Computed values

crystal & symmetry & method & result \\
\hline
LaAg$_2$Si$_2$ & No. 129 & r2SCAN & Im ε$_{inter}$ at ħω = 0.5 eV 54; Im ε$_{inter}$ at ħω = 0.75 eV 44; Im ε$_{inter}$ at ħω = 1 eV 25; Im ε$_{inter}$ at ħω = 1.25 eV 17; Im ε$_{inter}$ at ħω = 1.5 eV 15; Im ε$_{inter}$ at ħω = 2 eV 21 \\
NbRh & Pmma & r2SCAN & Im ε$_{inter}$ at ħω = 0.5 eV 136; Im ε$_{inter}$ at ħω = 0.75 eV 76; Im ε$_{inter}$ at ħω = 1 eV 44; Im ε$_{inter}$ at ħω = 1.25 eV 32; Im ε$_{inter}$ at ħω = 1.5 eV 30; Im ε$_{inter}$ at ħω = 2 eV 29 \\
Sc$_4$Rh$_{12}$P & No. 229 & r2SCAN & Im ε$_{inter}$ at ħω = 0.5 eV 87; Im ε$_{inter}$ at ħω = 0.75 eV 62; Im ε$_{inter}$ at ħω = 1 eV 57; Im ε$_{inter}$ at ħω = 1.25 eV 37; Im ε$_{inter}$ at ħω = 1.5 eV 28; Im ε$_{inter}$ at ħω = 2 eV 20 \\
PdPtCuSb & No. 216 & r2SCAN & Im ε$_{inter}$ at ħω = 0.5 eV 95; Im ε$_{inter}$ at ħω = 0.75 eV 49; Im ε$_{inter}$ at ħω = 1 eV 22; Im ε$_{inter}$ at ħω = 1.25 eV 8.3; Im ε$_{inter}$ at ħω = 1.5 eV 5.3; Im ε$_{inter}$ at ħω = 2 eV 13 \\
FeCo$_2$ & No. 164 & r2SCAN & Im ε$_{inter}$ at ħω = 3 eV 20; Im ε$_{inter}$ at ħω = 5 eV 4.6 \\
Mg$_2$NiSn & No. 194 & r2SCAN & Im ε$_{inter}$ at ħω = 0.5 eV 13; Im ε$_{inter}$ at ħω = 0.75 eV 7.7; Im ε$_{inter}$ at ħω = 1 eV 11; Im ε$_{inter}$ at ħω = 1.25 eV 23; Im ε$_{inter}$ at ħω = 1.5 eV 26; Im ε$_{inter}$ at ħω = 2 eV 25 \\
Ba$_4$Au$_3$ & No. 166 & r2SCAN & Im ε$_{inter}$ at ħω = 3 eV 2.4; Im ε$_{inter}$ at ħω = 5 eV 5.8 \\
Pd$_5$AlSb & No. 123 & r2SCAN & Im ε$_{inter}$ at ħω = 3 eV 11; Im ε$_{inter}$ at ħω = 5 eV 6.0 \\
Pd$_5$AuAs & No. 123 & r2SCAN & Im ε$_{inter}$ at ħω = 0.5 eV 48; Im ε$_{inter}$ at ħω = 0.75 eV 80; Im ε$_{inter}$ at ħω = 1 eV 56; Im ε$_{inter}$ at ħω = 1.25 eV 28; Im ε$_{inter}$ at ħω = 1.5 eV 22; Im ε$_{inter}$ at ħω = 2 eV 17 \\
YSc$_3$C$_2$Se$_2$ & No. 156 & r2SCAN & Im ε$_{inter}$ at ħω = 3 eV 6.6; Im ε$_{inter}$ at ħω = 5 eV 9.3 \\
Fe$_4$Co$_3$ & No. 166 & r2SCAN & Im ε$_{inter}$ at ħω = 3 eV 18; Im ε$_{inter}$ at ħω = 5 eV 4.9 \\
Pd2Pt3Sb2 & C2/m & r2SCAN & Im ε$_{inter}$ at ħω = 3 eV 11; Im ε$_{inter}$ at ħω = 5 eV 7.8 \\
Ca$_2$LaGe$_4$ & No. 71 & r2SCAN & Im ε$_{inter}$ at ħω = 3 eV 17; Im ε$_{inter}$ at ħω = 5 eV 6.7 \\
Sc2NiAl4Si2 & I4/mmm & r2SCAN & Im ε$_{inter}$ at ħω = 3 eV 18; Im ε$_{inter}$ at ħω = 5 eV 11 \\
Zr$_5$CoRu$_4$ & No. 123 & r2SCAN & Im ε$_{inter}$ at ħω = 0.5 eV 38; Im ε$_{inter}$ at ħω = 0.75 eV 28; Im ε$_{inter}$ at ħω = 1 eV 28; Im ε$_{inter}$ at ħω = 1.25 eV 27; Im ε$_{inter}$ at ħω = 1.5 eV 24; Im ε$_{inter}$ at ħω = 2 eV 22 \\
NiAuAl$_4$ & No. 123 & r2SCAN & Im ε$_{inter}$ at ħω = 0.5 eV 48; Im ε$_{inter}$ at ħω = 0.75 eV 56; Im ε$_{inter}$ at ħω = 1 eV 21; Im ε$_{inter}$ at ħω = 1.25 eV 12; Im ε$_{inter}$ at ħω = 1.5 eV 7.0; Im ε$_{inter}$ at ħω = 2 eV 3.5 \\
Y$_3$Pd$_4$Ga$_2$ & No. 12 & r2SCAN & Im ε$_{inter}$ at ħω = 3 eV 9.2; Im ε$_{inter}$ at ħω = 5 eV 6.2 \\
ScZr6Zn & Amm2 & r2SCAN & Im ε$_{inter}$ at ħω = 0.5 eV 102; Im ε$_{inter}$ at ħω = 0.75 eV 71; Im ε$_{inter}$ at ħω = 1 eV 53; Im ε$_{inter}$ at ħω = 1.25 eV 38; Im ε$_{inter}$ at ħω = 1.5 eV 30; Im ε$_{inter}$ at ħω = 2 eV 25 \\
Pd6Pt2Bi & C2/m & r2SCAN & Im ε$_{inter}$ at ħω = 0.5 eV 127; Im ε$_{inter}$ at ħω = 0.75 eV 74; Im ε$_{inter}$ at ħω = 1 eV 52; Im ε$_{inter}$ at ħω = 1.25 eV 40; Im ε$_{inter}$ at ħω = 1.5 eV 32; Im ε$_{inter}$ at ħω = 2 eV 21 \\
La$_7$Zn$_3$ & No. 12 & r2SCAN & Im ε$_{inter}$ at ħω = 3 eV 7.6; Im ε$_{inter}$ at ħω = 5 eV 5.4 \\
Sc2HfCo & Pnma & r2SCAN & Im ε$_{inter}$ at ħω = 3 eV 16; Im ε$_{inter}$ at ħω = 5 eV 6.9 \\
CaRh$_2$Zn$_2$B & No. 123 & r2SCAN & Im ε$_{inter}$ at ħω = 0.5 eV 18; Im ε$_{inter}$ at ħω = 0.75 eV 14; Im ε$_{inter}$ at ħω = 1 eV 21; Im ε$_{inter}$ at ħω = 1.25 eV 23; Im ε$_{inter}$ at ħω = 1.5 eV 21; Im ε$_{inter}$ at ħω = 2 eV 13 \\
BaSr$_2$Ag$_9$ & No. 166 & r2SCAN & Im ε$_{inter}$ at ħω = 3 eV 2.7; Im ε$_{inter}$ at ħω = 5 eV 4.2 \\
La$_2$Sn$_3$ & No. 127 & r2SCAN & Im ε$_{inter}$ at ħω = 0.5 eV 49; Im ε$_{inter}$ at ħω = 0.75 eV 38; Im ε$_{inter}$ at ħω = 1 eV 39; Im ε$_{inter}$ at ħω = 1.25 eV 38; Im ε$_{inter}$ at ħω = 1.5 eV 25; Im ε$_{inter}$ at ħω = 2 eV 20 \\
La$_2$Pd$_3$AuGa$_4$ & No. 115 & r2SCAN & Im ε$_{inter}$ at ħω = 3 eV 5.8; Im ε$_{inter}$ at ħω = 5 eV 6.4 \\
Hf$_2$CoNi & No. 123 & r2SCAN & Im ε$_{inter}$ at ħω = 0.5 eV 83; Im ε$_{inter}$ at ħω = 0.75 eV 53; Im ε$_{inter}$ at ħω = 1 eV 31; Im ε$_{inter}$ at ħω = 1.25 eV 22; Im ε$_{inter}$ at ħω = 1.5 eV 17; Im ε$_{inter}$ at ħω = 2 eV 14 \\
Ti$_3$Sn & No. 221 & r2SCAN & Im ε$_{inter}$ at ħω = 0.5 eV 44; Im ε$_{inter}$ at ħω = 0.75 eV 42; Im ε$_{inter}$ at ħω = 1 eV 42; Im ε$_{inter}$ at ħω = 1.25 eV 29; Im ε$_{inter}$ at ħω = 1.5 eV 20; Im ε$_{inter}$ at ħω = 2 eV 20 \\
Ba$_2$AuZn$_4$Al$_3$ & No. 115 & r2SCAN & Im ε$_{inter}$ at ħω = 3 eV 10; Im ε$_{inter}$ at ħω = 5 eV 5.3 \\
ScCu$_4$ZnGa$_2$ & No. 166 & r2SCAN & Im ε$_{inter}$ at ħω = 0.5 eV 68; Im ε$_{inter}$ at ħω = 0.75 eV 28; Im ε$_{inter}$ at ħω = 1 eV 20; Im ε$_{inter}$ at ħω = 1.25 eV 17; Im ε$_{inter}$ at ħω = 1.5 eV 20; Im ε$_{inter}$ at ħω = 2 eV 11 \\
Ca$_3$NiP$_4$ & No. 71 & r2SCAN & Im ε$_{inter}$ at ħω = 3 eV 7.4; Im ε$_{inter}$ at ħω = 5 eV 7.6 \\
Y$_3$Ir$_2$AuZn$_3$ & No. 189 & r2SCAN & Im ε$_{inter}$ at ħω = 0.5 eV 81; Im ε$_{inter}$ at ħω = 0.75 eV 64; Im ε$_{inter}$ at ħω = 1 eV 42; Im ε$_{inter}$ at ħω = 1.25 eV 35; Im ε$_{inter}$ at ħω = 1.5 eV 31; Im ε$_{inter}$ at ħω = 2 eV 14 \\
Sc$_8$NSe$_3$S$_3$ & No. 166 & r2SCAN & Im ε$_{inter}$ at ħω = 0.5 eV 58; Im ε$_{inter}$ at ħω = 0.75 eV 46; Im ε$_{inter}$ at ħω = 1 eV 31; Im ε$_{inter}$ at ħω = 1.25 eV 22; Im ε$_{inter}$ at ħω = 1.5 eV 15; Im ε$_{inter}$ at ħω = 2 eV 9.7 \\